First-principles data

the reactant-side complex on the gas-phase abstraction pathway from TiF<sub>4</sub> + H to TiF<sub>3</sub> + HF (doublet) was studied in ωB97X-D3(BJ), where its Ti-F distance (bond that the reaction breaks) equals 1.74 Å, its Ti-F Mayer bond order (bond that the reaction breaks) equals 0.98, its H-F distance (bond that the reaction forms) equals 3.32 Å and its H-F Mayer bond order (bond that the reaction forms) equals 0.00.

Within ωB97X-D3(BJ), the gas-phase protolysis TiF4 + CH3OH → Ti(CH3O)F3 + HF is found to have a Ti-F distance (reacting bond in the first reactant) of 1.74 Å, a Ti-F Mayer bond order (reacting bond in the first reactant) of 0.98, a Hirshfeld charge on the Ti in the first reactant of 0.84 e, a H-O distance (reacting bond in the second reactant) of 0.96 Å and a H-O Mayer bond order (reacting bond in the second reactant) of 0.98.

Within ωB97X-D3(BJ), gaseous TiFCl (name: chlorofluorotitanium) is found to have a Ti-F distance of 1.810 Å, a Ti-Cl distance of 2.244 Å and a Cl-Ti-F angle of 146 degrees.

Within ωB97X-D3(BJ), the reaction of TiF<sub>4</sub> with N<sub>2</sub>H<sub>4</sub> to form Ti(NH<sub>2</sub>NH)F<sub>3</sub> and HF in the gas phase is found to have a Ti-F distance (reacting bond in the first reactant) of 1.74 Å, a Ti-F Mayer bond order (reacting bond in the first reactant) of 0.98, a Hirshfeld charge on the Ti in the first reactant of 0.84 e, a H-N distance (reacting bond in the second reactant) of 1.02 Å and a H-N Mayer bond order (reacting bond in the second reactant) of 0.99.

Within ωB97X-D3(BJ), the product complex of the gas-phase ligand exchange TiF4 + Al(N(CH3)2)3 → Ti(N(CH3)2)F3 + Al(N(CH3)2)2F (singlet) is found to have a Ti-F distance (bond that the reaction breaks) of 3.65 Å, a Ti-F Mayer bond order (bond that the reaction breaks) of 0.00, a Al-N distance (bond that the reaction breaks) of 3.43 Å, a Al-N Mayer bond order (bond that the reaction breaks) of 0.00, a Ti-N distance (bond that the reaction forms) of 1.83 Å and a Ti-N Mayer bond order (bond that the reaction forms) of 1.27.

Within ωB97X-D3(BJ), gaseous TiF3(NH2)⁺ (doublet, cation of: amidotrifluorotitanium) is found to have a Ti-F distance (center to ligand) of 1.709 Å, a Ti-N distance of 2.121 Å, a smallest F-Ti-F angle of 114 degrees, a largest F-Ti-F angle of 115 degrees, a smallest F-Ti-N angle of 104 degrees and a largest F-Ti-N angle of 105 degrees.

Within ωB97X-D3(BJ), the post-reaction complex of the ligand exchange TiF4 + AlCl3 → TiClF3 + AlCl2F in the gas phase (multiplicity = 1) is found to have a Ti-F distance (bond that the reaction breaks) of 2.02 Å, a Ti-F Mayer bond order (bond that the reaction breaks) of 0.38, a Al-Cl distance (bond that the reaction breaks) of 4.05 Å, a Al-Cl Mayer bond order (bond that the reaction breaks) of 0.00, a Ti-Cl distance (bond that the reaction forms) of 2.15 Å and a Ti-Cl Mayer bond order (bond that the reaction forms) of 1.24.

Within DFT-r2SCAN, the Ti-F pair (Ti on Al's site and F off-centre on a vacant Al site) in Al [Fm-3m] (108-site supercell) is found to have a Ti-F distance (in the most stable configuration found) of 3.52 Å.

gaseous TiF2Cl⁺ (singlet, cation of: chlorodifluorotitanium) was studied in ωB97X-D3(BJ), where its Ti-F distance (center to ligand) equals 1.694 Å, its Ti-Cl distance equals 2.092 Å, its Cl-Ti-F angle equals 113 degrees and its F-Ti-F angle equals 114 degrees.

gas-phase ligand exchange between TiF<sub>4</sub> and BH<sub>3</sub> to form TiHF<sub>3</sub> and BH<sub>2</sub>F was studied in ωB97X-D3(BJ), where its Ti-F distance (reacting bond in the first reactant) equals 1.74 Å, its Ti-F Mayer bond order (reacting bond in the first reactant) equals 0.98, its Hirshfeld charge on the Ti in the first reactant equals 0.84 e, its B-H distance (reacting bond in the second reactant) equals 1.20 Å, its B-H Mayer bond order (reacting bond in the second reactant) equals 0.98 and its Hirshfeld charge on the B in the second reactant equals 0.18 e.

Within ωB97X-D3(BJ), gaseous TiF4 (name: titanium tetrafluoride) is found to have a Ti-F distance (center to ligand) of 1.744 Å, a smallest F-Ti-F angle of 109 degrees and a largest F-Ti-F angle of 110 degrees.

the IrF<sub>6</sub> + TiCl<sub>4</sub> → IrClF<sub>5</sub> + TiCl<sub>3</sub>F TS (ligand exchange, gas phase) (quartet path) was studied in ωB97X-D3(BJ), where its Ti-F distance (forming bond) equals 1.77 Å and its Ti-F Mayer bond order (forming bond) equals 0.91.

Within ωB97X-D3(BJ), the reaction of TiF<sub>4</sub> with HCl to form TiClF<sub>3</sub> and HF in the gas phase is found to have a Ti-F distance (reacting bond in the first reactant) of 1.74 Å, a Ti-F Mayer bond order (reacting bond in the first reactant) of 0.98, a Hirshfeld charge on the Ti in the first reactant of 0.84 e, a H-Cl distance (reacting bond in the second reactant) of 1.28 Å and a H-Cl Mayer bond order (reacting bond in the second reactant) of 0.99.

gaseous TiF(OH)3⁻ (doublet, anion of: fluorotrihydroxotitanium) was studied in ωB97X-D3(BJ), where its Ti-F distance equals 1.878 Å, its shortest Ti-O distance (center to ligand) equals 1.918 Å, its longest Ti-O distance (center to ligand) equals 1.931 Å, its smallest F-Ti-O angle equals 108 degrees, its largest F-Ti-O angle equals 117 degrees and its smallest O-Ti-O angle equals 105 degrees.

the transition state for the gas-phase protolysis reaction TiF<sub>4</sub> + N<sub>2</sub>H<sub>4</sub> → Ti(NH<sub>2</sub>NH)F<sub>3</sub> + HF (singlet path) was studied in ωB97X-D3(BJ), where its Ti-F distance (breaking bond) equals 2.30 Å, its Ti-F Mayer bond order (breaking bond) equals 0.32, its H-N distance (breaking bond) equals 1.44 Å, its H-N Mayer bond order (breaking bond) equals 0.25, its Ti-N distance (forming bond) equals 2.02 Å and its Ti-N Mayer bond order (forming bond) equals 1.11.

Within ωB97X-D3(BJ), gaseous TiFCl⁺ (doublet, cation of: chlorofluorotitanium) is found to have a Ti-F distance of 1.716 Å, a Ti-Cl distance of 2.134 Å and a Cl-Ti-F angle of 130 degrees.